Computed values

## Ga4PAs2Sb (I-4)
HSE06 hybrid DFT results
theoretical energy gap: 1.21 eV

## Pb4SnTe5 (I4/mmm)
DFT-LDA results
theoretical energy gap: 0.50 eV
experimental value: Pb0.8Sn0.2Te (alloy, Fm-3m): band gap = 0.21 eV (300 K, p-type, near-surface region, from extrapolation of capacitance curve, electrolyte capacitance-voltage)

## ScCl (R-3m), freestanding sheet, 3L
rev-vdW-DF2 results
theoretical energy gap: 0.00 eV

## MoCo3Ni4(100) surface (I4/mmm), 5.2 Å slab
r2SCAN meta-GGA results
theoretical energy gap: 0.00 eV